Calculated properties

With r2SCAN meta-GGA, we obtain for a Sc dopant on a Mg site next to an O vacancy defect in rock salt MgO (charge +1, atom: Mg with 5 O at 2.06 to 2.14 Å, 2.1 Å from the defect) a Bader charge of Mg (ground state) of 1.63 e and a change in the Bader charge of Mg (from the perfect crystal) of -0.04 e.